Calculated properties

Within r2SCAN+DMFT at 600 K, paramagnetic, LiMoN2 (lithium molybdenum nitride) (R3m) is found to have a mass enhancement by DMFT of 1.13, an electronic heat capacity coefficient γ by DMFT, per formula unit of 7.5 mJ/(mol K²), an instantaneous local moment by DMFT of 1.673 μB, a lasting local moment by DMFT of 0.19 μB and a paramagnet's gap by DMFT of 0.0 eV.